DFT results

At the HSE06 level, a carbon atom occupying an oxygen lattice site next to a scandium atom occupying a zirconium lattice site (C_O–Sc_Zr) in monoclinic ZrO2 (charge 0, spin 1/2, on the O site with 3 Zr at a mean 2.09 Å, about C1 symmetry, nucleus: Zr with 6 O at 2.11 to 2.29 Å and 1 C at 2.22 Å, 2.22 Å from the atom with the most spin) (remark: this charge is never the stable one) shows a quadrupole interaction constant eQV_zz/h for zirconium-91 of -35.6 MHz, a quadrupole asymmetry parameter of 0.58, a net unpaired spin inside the atomic Voronoi polyhedron of 0.015 electrons, an atomic s spin population ρ_s (PAW sphere) of 0.003 electrons, an atomic p spin population ρ_p (PAW sphere) of 0.001 electrons and a d contribution to the site's PAW-sphere spin magnetisation of 0.006 electrons.